Computed values

According to r²SCAN, rhombohedral Hf₈CN₄ (R3̄m, rhombohedral) has a K0 of 205 GPa.
At the r²SCAN+rVV10 level, TaN(101̄0) [P6̄m2]/Ba₂Nb₅O₉(001) shows an interface separation energy of 2.06 J/m², a shortest distance across the interface of 2.17 angstrom and a work function of TaN minus that of Ba₂Nb₅O₉ of 2.32 eV.
According to r²SCAN+rVV10, ZnGeP₂(100)/rhombohedral LaAlO₃(011̄2), lattice match 3 has a shortest distance across the interface of 1.80 angstrom.
According to r²SCAN+rVV10 with HSE06 band edges, Nd₂O₂Se(011̄1) on K₂PdCl₄(111) (remark: 4f levels left out) has an Ev(Nd₂O₂Se) - Ev(K₂PdCl₄) of 2.22 eV and an Ec(Nd₂O₂Se) - Ec(K₂PdCl₄) of 2.16 eV.
At the r²SCAN+rVV10 with HSE06 band edges level, TiO₂(110) [P4₂/mnm] on Th₃N₄(0001) shows an Ev(TiO₂) - Ev(Th₃N₄) of -2.15 eV and an Ec(TiO₂) - Ec(Th₃N₄) of -1.01 eV.
At the r²SCAN level, Ga2Si2O7 (P-1) (no spin) shows a heat of formation of -2.56 eV/atom.
At the r²SCAN with HSE06 band edges level, PdIn on BeTe(110) (remark: this method failed a lab check: a barrier's change between two contacts on one III–V crystal; this method failed a lab check: a barrier's change between two nitrides or other such compounds on Si or Ge) shows a Schottky barrier height for electrons of 1.94 eV and a Schottky barrier height for holes of 0.464 eV.
At the r²SCAN+rVV10 with HSE06 band edges level, R-3 SbI3(01-12) on Pnma YCuS2(101) shows an Ev(SbI₃) - Ev(YCuS₂) of -0.473 eV and an Ec(SbI₃) - Ec(YCuS₂) of -0.935 eV.
At the r²SCAN+rVV10 level, the 2D heterostructure CH/HfNBr (remark: unreliable, as it has next to no gap) shows a binding energy Eb of 13.7 meV/Å², a vertical distance between the layers of 2.80 angstrom and a dipole-induced potential step at the interface of 0.172 eV.
According to r²SCAN with HSE06 band edges, CoSi₃ on a-HfO₂ (remark: a learned potential made the glass; doubtful) has a Schottky barrier height for holes of 4.03 eV.
At the r²SCAN+rVV10 level, NbSb₂(101̄)/NdGaO₃(110) shows a shortest distance across the interface of 2.05 angstrom and an interfacial dipole shift of 1.11 eV.
At the r²SCAN+rVV10 level, Ta(110)/Pd₃P₂S₈(0001) shows a shortest distance across the interface of 2.35 angstrom and an interfacial dipole shift of -0.523 eV.
According to r²SCAN, Ba2ZnGe2O7 (P-421m) has a r2SCAN work of adhesion to Ag(111) of 0.18 J/m², an interfacial energy with Ag(111) (r2SCAN) of 1.54 J/m² and a r2SCAN wetting ratio with Ag(111) of 0.10.
At the r²SCAN+rVV10 level, Pt(001) on MgWO4(010) (wolframite structure) (remark: this method failed a lab check: a work of adhesion's change between two substrates) shows a work of interfacial separation per unit area of 0.750 J/m², a work of adhesion (limited to the metal's work of cohesion) of 0.751 J/m² and a contact angle of 134 deg.
According to r²SCAN+rVV10, Dy(101̄0)/AlGaAs₂(100) [zincblende (110)] (remark: this method failed a lab check: work of separation) has an interface separation energy of 2.26 J/m².
According to r²SCAN+rVV10 with HSE06 band edges, Im-3m Nb(110) on R-3m B6As(10-11), fit 3 (remark: this method failed a lab check: a barrier's change between two metals on one substrate) has a Schottky barrier height for electrons of 1.48 eV and a Schottky barrier height for holes of 1.91 eV.